First-principles data

PBE0-D3(BJ)//ωB97X-D3(BJ) gives the gas-phase dissociative ionization e⁻ + AlH(tBu) → Al(tBu) + H⁺ + 2 e⁻ (remark: not checked against measurements) a thermochemical onset at 0 K of 15.67 eV. ωB97M-V//r²SCAN+rVV10 gives the reaction Co(THF)2* + 2 Cl* → Co vacancy + CoCl2(THF)2(g) at a top Co atom (originally bonded to 5 Cl) on CoCl2(10-14) (1.49 nm² cell) (remark: not checked against measurements) an energy cost of releasing the etch product from the surface into the gas phase of 2.57 eV.